DFT results

r2SCAN+rVV10 gives Ta3/Ir(111) (lowest-energy structure lying parallel to the surface) a minimum Ta-Ta interatomic distance in the cluster of 2.85 Å, a minimum distance to surface Ir atoms of 2.50 Å, a cluster net charge from Bader analysis of 2.74 e, a total Hirshfeld spin moment of the cluster of 2.4 μB and an energy to detach the cluster from the support with its shape held frozen (positive if bound) of 16.90 eV.
r2SCAN+rVV10 predicts that a 6-atom tantalum cluster supported on monolayer HfS2 in the 1T phase (lowest-energy 3D or upright configuration) has a minimum Ta-Ta interatomic distance in the cluster of 2.39 Å, a minimum distance to surface S atoms of 2.35 Å, a cluster net charge from Bader analysis of 3.32 e, a total Hirshfeld spin moment of the cluster of 0.0 μB and an energy to detach the cluster from the support with its shape held frozen (positive if bound) of 10.22 eV.
r2SCAN+rVV10 predicts that Ta_3 cluster on graphene (lowest-energy structure lying parallel to the surface) has a minimum Ta-Ta interatomic distance in the cluster of 2.45 Å, a minimum distance to surface C atoms of 2.20 Å, a cluster net charge from Bader analysis of 1.63 e, a total Hirshfeld spin moment of the cluster of 0.9 μB and an energy to detach the cluster from the support with its shape held frozen (positive if bound) of 3.48 eV.
r2SCAN+rVV10 predicts that Ta_5 cluster on the clean GaN(10-10) surface (lowest-energy 3D or upright configuration) has a minimum Ta-Ta interatomic distance in the cluster of 2.45 Å, a minimum distance to surface N atoms of 1.89 Å, a cluster net charge from Bader analysis of 2.97 e, a total Hirshfeld spin moment of the cluster of 0.9 μB and an energy to detach the cluster from the support with its shape held frozen (positive if bound) of 15.46 eV.
r2SCAN+rVV10 predicts that Ta_6 adsorbed on a 2D h-BN monolayer (lowest-energy structure lying parallel to the surface) has a minimum Ta-Ta interatomic distance in the cluster of 2.38 Å, a minimum distance to surface N atoms of 2.18 Å, a cluster net charge from Bader analysis of 1.95 e, a total Hirshfeld spin moment of the cluster of 1.9 μB and an energy to detach the cluster from the support with its shape held frozen (positive if bound) of 5.67 eV.
r2SCAN+rVV10 gives the Ta_2 cluster on H-terminated 4H-SiC(0001) (one H per top-layer Si atom) (most stable structure found, including reactions with the surface) (remark: it reacts with the surface, and a lower structure may well be missing) a minimum Ta-Ta interatomic distance in the cluster of 2.45 Å, a minimum distance to surface H atoms of 1.78 Å, a cluster net charge from Bader analysis of 2.27 e, a total Hirshfeld spin moment of the cluster of 0.0 μB and an energy to detach the cluster from the support with its shape held frozen (positive if bound) of 6.24 eV.
r2SCAN+rVV10 predicts that a 2-atom Ta cluster on hydroxylated α-Al2O3(0001), with 15.3 bridging OH per nm² (lowest flat-lying form) has a minimum Ta-Ta interatomic distance in the cluster of 2.25 Å, a minimum distance to surface O atoms of 2.14 Å, a cluster net charge from Bader analysis of 0.19 e, a total Hirshfeld spin moment of the cluster of 1.7 μB and an energy to detach the cluster from the support with its shape held frozen (positive if bound) of 2.37 eV.
r2SCAN+rVV10 gives Ta_6 on unpassivated Si(100) p(2×2) (buckled-dimer reconstruction) (lowest-energy structure lying parallel to the surface) (remark: an atom lies within the surface; the flat form isn't level) a minimum Ta-Ta interatomic distance in the cluster of 2.61 Å, a minimum distance to surface Si atoms of 2.49 Å, a cluster net charge from Bader analysis of 3.38 e, a total Hirshfeld spin moment of the cluster of 0.8 μB and an energy to detach the cluster from the support with its shape held frozen (positive if bound) of 20.22 eV.